Task: estimate the DFT-HSE06 result for neighboring Sr–vacancy pair in HfO2 (4-fold vacancy site, Δμ(O) = −3 eV).
Answer: first-electron trap depth 1.85 eV, first-electron relaxation energy 1.20 eV and U parameter of the defect centre 0.584 eV